Computed values

1. rubidium mercury selenide Rb₂HgSe₂ (space group I4/mmm): PET-OMat-S (machine-learned potential) orientation-averaged phonon thermal conductivity at 300 K 0.705 W m⁻¹ K⁻¹, in-plane (⊥ c) lattice thermal conductivity at 300 K 0.805 W m⁻¹ K⁻¹, lattice thermal conductivity in the c direction at 300 K 0.506 W m⁻¹ K⁻¹, average lattice thermal conductivity of the isotopically pure crystal at 300 K 0.707 W m⁻¹ K⁻¹
2. magnesium zinc oxide Mg₅ZnO₆ (space group P4̄m2), at 3 GPa: PET-OMAD-S (machine-learned potential) orientation-averaged phonon thermal conductivity at 300 K 24.57 W m⁻¹ K⁻¹, in-plane (⊥ c) lattice thermal conductivity at 300 K 22.86 W m⁻¹ K⁻¹, lattice thermal conductivity in the c direction at 300 K 28.00 W m⁻¹ K⁻¹, average lattice thermal conductivity of the isotopically pure crystal at 300 K 25.95 W m⁻¹ K⁻¹
3. MgZrO3 (space group R3c): PET-OMAD-S (machine-learned potential) orientation-averaged phonon thermal conductivity at 300 K 10.24 W m⁻¹ K⁻¹, in-plane (⊥ c) lattice thermal conductivity at 300 K 10.05 W m⁻¹ K⁻¹, lattice thermal conductivity in the c direction at 300 K 10.61 W m⁻¹ K⁻¹, average lattice thermal conductivity of the isotopically pure crystal at 300 K 10.38 W m⁻¹ K⁻¹
4. ordered Ga₀.₂Al₀.₈N (space group Imm2), +1% uniaxial strain along [100]: PET-OMAD-S (machine-learned potential) orientation-averaged phonon thermal conductivity at 300 K 96.35 W m⁻¹ K⁻¹, average lattice thermal conductivity of the isotopically pure crystal at 300 K 99.45 W m⁻¹ K⁻¹
5. rock-salt barium telluride (space group Fm3̄m): PBEsol orientation-averaged phonon thermal conductivity at 300 K 8.146 W m⁻¹ K⁻¹, average lattice thermal conductivity of the isotopically pure crystal at 300 K 8.380 W m⁻¹ K⁻¹
6. AgInSSe (space group I2₁2₁2₁): PET-OMat-S (machine-learned potential) orientation-averaged phonon thermal conductivity at 300 K 1.097 W m⁻¹ K⁻¹, average lattice thermal conductivity of the isotopically pure crystal at 300 K 1.100 W m⁻¹ K⁻¹
7. Al2PSb (space group Pmc21): PET-OMAD-S (machine-learned potential) orientation-averaged phonon thermal conductivity at 300 K 22.39 W m⁻¹ K⁻¹, average lattice thermal conductivity of the isotopically pure crystal at 300 K 22.68 W m⁻¹ K⁻¹
8. MgZnSSe (space group P6₃mc): r2SCAN orientation-averaged phonon thermal conductivity at 300 K 14.58 W m⁻¹ K⁻¹, in-plane (⊥ c) lattice thermal conductivity at 300 K 16.57 W m⁻¹ K⁻¹, lattice thermal conductivity in the c direction at 300 K 10.60 W m⁻¹ K⁻¹, average lattice thermal conductivity of the isotopically pure crystal at 300 K 15.28 W m⁻¹ K⁻¹
9. zinc-blende mercury selenide (space group F4̄3m): PBEsol orientation-averaged phonon thermal conductivity at 300 K 1.380 W m⁻¹ K⁻¹, average lattice thermal conductivity of the isotopically pure crystal at 300 K 1.384 W m⁻¹ K⁻¹ [lab value: thermal conductivity 1 W/(m K) (300 K)]
10. Cd3HgS4 (space group Amm2): PET-OMat-S (machine-learned potential) orientation-averaged phonon thermal conductivity at 300 K 2.992 W m⁻¹ K⁻¹, average lattice thermal conductivity of the isotopically pure crystal at 300 K 3.053 W m⁻¹ K⁻¹
11. scandium indium yttrium nitride Sc₃In₃YN₇ (space group R3m): r2SCAN (remark: doubtful: two programs disagree under PBEsol) orientation-averaged phonon thermal conductivity at 300 K 9.020 W m⁻¹ K⁻¹, lattice thermal conductivity in the c direction at 300 K 6.974 W m⁻¹ K⁻¹, average lattice thermal conductivity of the isotopically pure crystal at 300 K 9.027 W m⁻¹ K⁻¹
12. ordered Sn₀.₅Ge₀.₅O₂ (space group I4̄m2): PBEsol (remark: doubtful: two programs disagree under PBEsol) orientation-averaged phonon thermal conductivity at 300 K 10.92 W m⁻¹ K⁻¹, in-plane (⊥ c) lattice thermal conductivity at 300 K 11.50 W m⁻¹ K⁻¹, lattice thermal conductivity in the c direction at 300 K 9.766 W m⁻¹ K⁻¹, average lattice thermal conductivity of the isotopically pure crystal at 300 K 11.06 W m⁻¹ K⁻¹
13. lanthanum oxide (space group R3̄): PET-MAD-S 1.6 (machine-learned potential) orientation-averaged phonon thermal conductivity at 300 K 3.654 W m⁻¹ K⁻¹, in-plane (⊥ c) lattice thermal conductivity at 300 K 4.247 W m⁻¹ K⁻¹, lattice thermal conductivity in the c direction at 300 K 2.470 W m⁻¹ K⁻¹, average lattice thermal conductivity of the isotopically pure crystal at 300 K 3.655 W m⁻¹ K⁻¹
14. potassium lanthanum oxide KLaO₂ (space group R3̄m), at 5 GPa: PET-MAD-S 1.6 (machine-learned potential) orientation-averaged phonon thermal conductivity at 300 K 7.867 W m⁻¹ K⁻¹, in-plane (⊥ c) lattice thermal conductivity at 300 K 9.475 W m⁻¹ K⁻¹, lattice thermal conductivity in the c direction at 300 K 4.652 W m⁻¹ K⁻¹, average lattice thermal conductivity of the isotopically pure crystal at 300 K 7.901 W m⁻¹ K⁻¹
15. zinc orthostannate (space group Pbam): PET-MAD-S 1.6+D3(BJ) (machine-learned potential) orientation-averaged phonon thermal conductivity at 300 K 8.015 W m⁻¹ K⁻¹, average lattice thermal conductivity of the isotopically pure crystal at 300 K 8.152 W m⁻¹ K⁻¹
16. aluminum arsenate (space group I4̄): PET-OMat-S+D3(BJ) (machine-learned potential) orientation-averaged phonon thermal conductivity at 300 K 12.92 W m⁻¹ K⁻¹, in-plane (⊥ c) lattice thermal conductivity at 300 K 14.35 W m⁻¹ K⁻¹, lattice thermal conductivity in the c direction at 300 K 10.05 W m⁻¹ K⁻¹, average lattice thermal conductivity of the isotopically pure crystal at 300 K 12.92 W m⁻¹ K⁻¹
17. cubic boron arsenide (space group F4̄3m): r2SCAN orientation-averaged phonon thermal conductivity at 300 K 1393 W m⁻¹ K⁻¹, average lattice thermal conductivity of the isotopically pure crystal at 300 K 1634 W m⁻¹ K⁻¹ [lab value: thermal conductivity 1180 W/(m K) (zincblende, single crystal, 298 K, isotopically pure 11B, highest of many spots, time-domain thermoreflectance)]
18. zircon-type lutetium orthovanadate: PBEsol orientation-averaged phonon thermal conductivity at 300 K 6.473 W m⁻¹ K⁻¹, in-plane (⊥ c) lattice thermal conductivity at 300 K 6.085 W m⁻¹ K⁻¹, lattice thermal conductivity in the c direction at 300 K 7.250 W m⁻¹ K⁻¹, average lattice thermal conductivity of the isotopically pure crystal at 300 K 6.479 W m⁻¹ K⁻¹ [lab value: thermal conductivity 7.5 W/(m K) (single crystal, along a, undoped, approximate literature average), thermal conductivity 7.96 W/(m K) (zircon type, along a), thermal conductivity 8 W/(m K) (single crystal, along c, undoped, approximate literature average)]
19. magnesium cadmium mercury sulfide MgCdHg₃S₅ (space group R3m): PBEsol (remark: doubtful) orientation-averaged phonon thermal conductivity at 300 K 1.995 W m⁻¹ K⁻¹, in-plane (⊥ c) lattice thermal conductivity at 300 K 2.435 W m⁻¹ K⁻¹, lattice thermal conductivity in the c direction at 300 K 1.115 W m⁻¹ K⁻¹, average lattice thermal conductivity of the isotopically pure crystal at 300 K 2.023 W m⁻¹ K⁻¹
20. NaMgAs (space group F-43m): r2SCAN orientation-averaged phonon thermal conductivity at 300 K 5.475 W m⁻¹ K⁻¹, average lattice thermal conductivity of the isotopically pure crystal at 300 K 5.520 W m⁻¹ K⁻¹
21. potassium lithium antimonide K₂LiSb (space group R3m): PET-MAD-S 1.6 (machine-learned potential) (remark: doubtful) orientation-averaged phonon thermal conductivity at 300 K 1.106 W m⁻¹ K⁻¹, in-plane (⊥ c) lattice thermal conductivity at 300 K 1.212 W m⁻¹ K⁻¹, lattice thermal conductivity in the c direction at 300 K 0.895 W m⁻¹ K⁻¹, average lattice thermal conductivity of the isotopically pure crystal at 300 K 1.119 W m⁻¹ K⁻¹
22. zinc cyanamide (space group R3̄m): r2SCAN orientation-averaged phonon thermal conductivity at 300 K 5.151 W m⁻¹ K⁻¹, in-plane (⊥ c) lattice thermal conductivity at 300 K 4.237 W m⁻¹ K⁻¹, lattice thermal conductivity in the c direction at 300 K 6.979 W m⁻¹ K⁻¹, average lattice thermal conductivity of the isotopically pure crystal at 300 K 5.185 W m⁻¹ K⁻¹
23. 4H-zinc sulfide (space group P6₃mc), +2.4% uniaxial strain along [11-20]: PET-OMat-S (machine-learned potential) orientation-averaged phonon thermal conductivity at 300 K 23.08 W m⁻¹ K⁻¹, in-plane (⊥ c) lattice thermal conductivity at 300 K 24.00 W m⁻¹ K⁻¹, lattice thermal conductivity in the c direction at 300 K 21.23 W m⁻¹ K⁻¹, average lattice thermal conductivity of the isotopically pure crystal at 300 K 24.54 W m⁻¹ K⁻¹ [lab value: unstrained ZnS (phase not stated): thermal conductivity 0.27 W/(cm K) (300 K, pulse method); unstrained ZnS (wurtzite, P63mc): thermal conductivity 27 W/(m K) (in the basal plane); unstrained ZnS (zincblende, F-43m): thermal conductivity 0.264 W/(cm K) (273 K)]
24. IGZO (space group R3m), -1% uniaxial strain along [0001]: PET-OMAD-S+D3(BJ) (machine-learned potential) orientation-averaged phonon thermal conductivity at 300 K 17.67 W m⁻¹ K⁻¹, in-plane (⊥ c) lattice thermal conductivity at 300 K 21.43 W m⁻¹ K⁻¹, lattice thermal conductivity in the c direction at 300 K 10.15 W m⁻¹ K⁻¹, average lattice thermal conductivity of the isotopically pure crystal at 300 K 18.09 W m⁻¹ K⁻¹